{"compound": "Ga₄TeS₃", "system": "freestanding sheet", "method": "PW91", "enthalpy of mixing from the two-dimensional end members GaS and GaTe of the same structure type [meV per atom]": 32.04}